Simulation summary

C₁₇H₈F₃N₅ (P-1) by r²SCAN+rVV10 -> volume 10.7 Å³ per atom
PuSbO₅ (C2/c) by r2SCAN -> volume 13.8 Å³ per atom
Hf2PdSi2 (P4/mbm) by r2SCAN -> volume 16.4 Å³ per atom
RbTl₂InCl₆ (R-3) by r²SCAN+rVV10 -> volume 31.2 Å³ per atom
Li₃CuHf₂Se₆ (C2/m) by r2SCAN -> volume 20.1 Å³ per atom
Hf₃Zr (Pmm2) by r2SCAN -> volume 22.6 Å³ per atom
Rb₃Y₃ThTe₈ (R-3m) by r²SCAN+rVV10 -> volume 39.3 Å³ per atom
LiCu(SO₄)(OH) (P2₁/m) by r²SCAN+U -> volume 11.1 Å³ per atom
CaMg₂SnCl₈ (P2/m) by r²SCAN+rVV10 -> volume 24.8 Å³ per atom
W₃Te₂Se₄ (P3m1) by r²SCAN+rVV10 -> volume 22.9 Å³ per atom
RuRh₂In₄ (I4/mmm) by r2SCAN -> volume 18.4 Å³ per atom
LiPdPtGa (I-4m2) by r2SCAN -> volume 13.5 Å³ per atom